Compound, Space group, Case, Method, Remark, Result
gaseous SiMe3I, -, name: iodotrimethylsilane, binary-encounter-Bethe (BEB) theory on G0W0 levels//ωB97X-D3(BJ), not checked against measurements, peak position of the electron-impact ionization cross section 63 eV
monoclinic hafnia, P2₁/c, "Ba_Hf–Ta_Hf complex, charge -1, atom: O with 1 Ta at 1.93 Å, 1 Hf at 1.97 Å, 1 O at 2.32 Å and 1 Ba at 2.36 Å, 1.9 Å from the defect", r2SCAN ΔSCF, such values missed their lab check, O 1s XPS chemical shift vs. the equivalent site in the defect-free crystal -0.22 eV; ΔEB(O 1s) relative to the perfect-crystal O site average -0.46 eV; initial-state contribution to the O 1s core-level shift relative to the same site in the perfect crystal -0.15 eV; ΔEB(O 1s) due to final-state effects (vs. the same site in the pristine host) -0.07 eV
AlN (10-10) facet with one Al–NH₂ bond per top Al and one N–H bond per top N, -, "reaction N-H* + N-Ti(NH2)3* → (N)2Ti(NH2)2* + NH3 (condensation; following N-H* + TiCl4 → N-TiCl3* + HCl and then N-TiCl3* + NH3 → N-TiCl2(NH2)* + HCl and then N-TiCl2(NH2)* + NH3 → N-TiCl(NH2)2* + HCl and then N-TiCl(NH2)2* + NH3 → N-Ti(NH2)3* + HCl; the grafted Ti is bonded to one NH and one NH2 of the surface), computational cell spanning 0.93 nm^2", RPBE//r2SCAN+rVV10, "not checked against measurements; the path ends above the lowest product, and the step's own rise may be far lower", overall energy barrier including desorption (largest rise from any state to a subsequent one) 0.72 eV
interstitial O near the interface of Al2O3 on cation-terminated In0.5Ga0.5As(001), -, "0.7 Å into the In0.5Ga0.5As from interface 2, the lower cation-terminated (001) face of In0.5Ga0.5As against Al2O3, bonded to 1 Al + 1 Ga + 1 In at charge 0, bonded to 1 Al + 1 Ga at charge -2", DFT (r2SCAN), one site in one model; shallow levels aren't counted; the defect moves or rebonds away from this site, stable charge state q for EF anywhere in the In₀.₅Ga₀.₅As band gap 0.00 e
a-HfO₂/a-InGaZn₄O₇ stack, -, added F atom (bonded to 3 Hf at 2.17 to 2.37 Å; 1.8 Å into the amorphous HfO2 from the interface) at an O vacancy with added F (charge +1; 1.8 Å into the amorphous HfO2 from the interface) in a stack, HSE06 ΔSCF, atoms' shifts narrowly missed their lab check; one small model of the interface, "core-level F 1s binding energy (on a scale that puts the mean O 1s line of the amorphous HfO2 at 531 eV, calibrated to one measured line of each element) 686.88 eV"
the gas-phase dissociative ionization e⁻ + SbH(tBu)2 → Sb(tBu)2 + H⁺ + 2 e⁻, -, -, r2SCAN-D4//ωB97X-D3(BJ), not checked against measurements, thermochemical threshold Eth(0 K) 16.36 eV
"clean GaAs(001)-c(4×4)β, strained by −3.0% in its plane", -, "neutral Al atom on Ga's site, 1.20 nm² simulation cell", RPBE//r2SCAN+rVV10, r2SCAN+rVV10 missed its lab check, "segregation energy from the ninth to the third atomic layer (negative if favourable) 0.06 eV; energy change on moving the solute from the ninth to the fifth atomic layer (negative if favourable) 0.00 eV; layer-9-to-layer-7 segregation energy, counting atomic layers (negative means favourable) 0.00 eV"
Ga-Zn-O in the amorphous phase (Ga:Zn at. ratio 2:1), -, "O atom (bonded to 2 Ga and 1 Zn at 1.82 to 2.02 Å), no defects, quench #3", DFT (r2SCAN), such values missed their lab check; a learned potential made the glass, ¹⁷O C_Q 4.06 MHz; asymmetry parameter η of the electric field gradient tensor 0.69
an N vacancy with added 2 H near the interface of Si3N4 on the polar faces of GaN, -, "5.1 Å into the amorphous Si3N4 from interface 1, the Ga face, (0001), of GaN against Si3N4", hybrid DFT (HSE06), one site in one model; includes a wider rearrangement of the stack; the passivant doesn't stay bonded at the defect; not checked against measurements, "ΔE_rxn for passivation at EF = (EC + EV)/2 of GaN (molecular H₂ reservoir, negative = exothermic) -1.08 eV"
bilayer of GaSe-type GaInS2 (S-Ga-In-S from the bottom) on ZrS2 in AbC AbbA stacking, -, "stacking listed bottom to top, anions in uppercase, layers strained to a common in-plane lattice constant", HSE06 on r2SCAN+rVV10 geometries, not checked against measurements, calculated bandgap energy 1.54 eV
Ni(CH₃N(CH₃)CH₂CHN(CH₃)CH₃)Cl₂* → NiCl₂* + CH₃N(CH₃)CH₂CHN(CH₃)CH₃* on the Al/Ni-terminated NiAl(110) surface, -, -, harmonic transition-state theory on optB88-vdW//rev-vdW-DF2, the same calculation in rev-vdW-DF2 missed its lab check on barriers, "200 °C forward rate constant, log10(k/s⁻¹) 10.8; 300 °C forward rate constant, log10(k/s⁻¹) 11.4; 400 °C forward rate constant, log10(k/s⁻¹) 11.8; common logarithm of the rate constant of the back reaction in s⁻¹ per site, at 300 °C and unit coverages 11.0"
"TiO₂(001) (anatase, hydroxylated, terminal OH at 4.7 nm⁻²)", -, "O atom (in ClMoO2; bonded to Mo, and to Ti of the surface) of the adsorbed product of the step O-H* + MoO2Cl2 → O-MoO2Cl* + HCl, adsorbed at a surface density of 0.78 × 10¹⁴ per cm²", r2SCAN ΔSCF on r2SCAN+rVV10 geometries, "its lab check passed, but had no case like this; the real surface's full reconstruction is left out; the product may have lower forms", "O 1s CLS relative to the substrate component 0.78 eV; O 1s core-level shift excluding final-state screening, relative to the same line of the substrate 0.56 eV"